Computed values

According to r²SCAN+rVV10 with dielectric-dependent hybrid r²SCAN band edges, the Ge(111) (Fd$\bar{3}$m)/Si(111) (Fd$\bar{3}$m) heterointerface (remark: not checked against measurements) has a valence band offset of Ge with respect to Si of 0.78 eV and a conduction band offset of Ge with respect to Si of 0.28 eV. In the lab, the interface of Si with Ge shows a valence band offset of 0.4 eV (Ge's edge is the higher, (111) face, thin Si overlayer on (111) Ge, probably not pseudomorphic, photoemission spectroscopy) and a conduction band offset of 0.26 eV (in size, capacitance-voltage). According to r²SCAN with HSE06 band edges, a Sc contact to Si(001) has an n-type barrier height of 0.18 eV and a p-type barrier height of 0.94 eV. Experimentally, Sc on Si has a Schottky barrier for electrons of 0.3 eV (lightly doped n-type, diode saturation current). Experimentally, Sc on Si (amorphous, a-Si:H) has a Schottky barrier for holes of 0.97 eV (film, hydrogenated amorphous Si, p-type, no intentional insulating layer, dark I-V). According to DFT-r2SCAN, a V contact to ZnO(000$\bar{1}$) has an interfacial energy per unit area (γ$_{int}$) of -2.89 J/m^2. At the r²SCAN with HSE06 band edges level, an YS contact to 6H-SiC(0001) (remark: this method failed its lab check) shows an n-type barrier height of 0.95 eV and a p-type barrier height of 1.96 eV. At the r²SCAN with HSE06 band edges level, a VSb$_{2}$ contact to 3C-SiC(001) (remark: this method failed its lab check) shows an n-type barrier height of 0.59 eV and a p-type barrier height of 1.63 eV. According to r²SCAN+rVV10, Cu$_{2}$O(110) (Pn$\bar{3}$m)/SnS(100) (Pnma) has an interface separation energy of 1.01 J/m^2, a shortest interfacial contact distance of 2.14 Å and an interfacial dipole shift of 0.45 eV. According to r²SCAN+rVV10 with HSE06 band edges, MnTiO$_{3}$(10$\bar{1}$4) (R$\bar{3}$) covered by TiRe(110) (Pm$\bar{3}$m) (remark: this method failed a lab check: a barrier's change between two metals on one substrate) has an n-type barrier height of 1.03 eV and a p-type barrier height of 2.33 eV. According to r²SCAN+rVV10, KAgO(110) (I4/mmm)/PtS$_{2}$(0001) (P$\bar{3}$m1) has an interface separation energy of 0.37 J/m^2, a shortest interfacial contact distance of 3.14 Å and an interfacial dipole shift of -1.68 eV. At the r²SCAN with HSE06 band edges level, a Rh contact to CdZnTe$_{2}$(001) (remark: this method failed a lab check: a barrier's change between two contacts on one III–V crystal; this method failed a lab check: a barrier's change between two nitrides or other such compounds on Si or Ge) shows an n-type barrier height of 0.89 eV and a p-type barrier height of 0.59 eV. According to r²SCAN with HSE06 band edges, Ir3Y on amorphous HfSiO4 (remark: a learned potential made the glass; doubtful) has a p-type barrier height of 4.798 eV. According to r²SCAN+rVV10, RhTe(10$\bar{1}$0) (P6$_{3}$/mmc)/Se(10$\bar{1}$0) (P3$_{1}$21) has a shortest interfacial contact distance of 3.28 Å and an interfacial dipole shift of 0.09 eV. According to HSE06 with spin–orbit coupling, the GaAs/GaAs$_{1-x}$Sb$_{x}$ (x = 0.125) heterojunction, coherently strained to (001)-oriented GaAs has a conduction band offset of GaAs$_{0.875}$Sb$_{0.125}$ with respect to GaAs of -0.033 eV, a valence band offset of GaAs with respect to GaAs$_{0.875}$Sb$_{0.125}$ of -0.215 eV, a calculated bandgap of GaAs of 1.304 eV and a calculated bandgap of GaAs$_{0.875}$Sb$_{0.125}$ of 1.057 eV. According to r²SCAN+rVV10, YGa$_{2}$(10$\bar{1}$1) (P6/mmm)/SnO$_{2}$(100) (P4$_{2}$/mnm) has a shortest interfacial contact distance of 1.88 Å and an interfacial dipole shift of -1.77 eV. At the r²SCAN with HSE06 band edges level, a NiSi contact to O-terminated diamond(110) (remark: this method failed its lab check) shows an n-type barrier height of 4.12 eV and a p-type barrier height of 1.17 eV. According to r²SCAN+rVV10, P63/mmc NiSb(10-10) on P4/nmm SnO(001) (remark: this method failed a lab check: work of separation) has an interface separation energy of 0.36 J/m^2. According to r²SCAN+rVV10 with HSE06 band edges, monolayer α-In2Se3 (octahedral In down) on Al(110) (remark: the sheet didn't stay whole; this method failed a lab check: a barrier's change between two contacts, against spectra) has an n-type barrier height of -0.317 eV and a p-type barrier height of 1.855 eV. At the r²SCAN+rVV10 with HSE06 band edges level, the Si(110) (Fd$\bar{3}$m)/La$_{2}$O$_{3}$(110) (Ia$\bar{3}$) heterointerface shows a valence band offset of Si with respect to La$_{2}$O$_{3}$ of 2.80 eV and a conduction band offset of Si with respect to La$_{2}$O$_{3}$ of -0.99 eV. In the lab, the interface of Si with La2O3 shows a valence band offset of 3 eV (Si's edge is the higher, film, XPS) and a conduction band offset of 2.3 eV (in size, film, XPS). At the DFT-r2SCAN level, a PdCu$_{3}$ contact to 3C-SiC(001) shows an interfacial energy per unit area (γ$_{int}$) of 1.40 J/m^2. According to DFT-r2SCAN, RhSi on ZnTe(110) has an interfacial energy per unit area (γ$_{int}$) of 1.43 J/m^2. According to DFT-r2SCAN, the interface between a-Ba$_{0.6}$Ga$_{0.4}$O$_{1.2}$ and 4H-SiC (remark: a learned potential made the glass) has a mass density of the insulator of 5.140 g/cm3 and an insulator's high-frequency relative permittivity ε$_{∞}$ of 3.321. At the r²SCAN+rVV10 level, BaZnO$_{2}$(10$\bar{1}$0) (P3$_{1}$21)/Ca$_{3}$SiO(110) (Pnma) shows an interface separation energy of 2.02 J/m^2, a shortest interfacial contact distance of 2.02 Å and an interfacial dipole shift of 0.08 eV. According to r²SCAN+rVV10, CuPd(110)/KCl(110) has an interfacial separation of 2.57 Å. At the r²SCAN+rVV10 level, TiN(001)/Mo$_{2}$N(100) shows a work of interfacial separation per unit area of 3.82 J/m^2, an equilibrium wetting angle θ$_{eq}$ of 0 degrees and an interfacial separation of 2.13 Å. At the r²SCAN+rVV10 with HSE06 band edges level, WSSe on PtSeTe (remark: this method failed a lab check: barrier for holes) shows a valence band offset of PtSeTe with respect to WSSe of 0.384 eV.